With TASK, we obtain for a threefold-coordinated C atom (Si_3≡C•) near the interface of SiO2 on polar 4H-SiC faces (distance from interface 2 0.9 Å, within 4H-SiC, (000-1) C-face in contact with SiO2) (remark: one site in one model; the same calculation in HSE06 failed its lab check) a (0/-1) charge transition level above the VBM of 4H-SiC of 1.47 eV.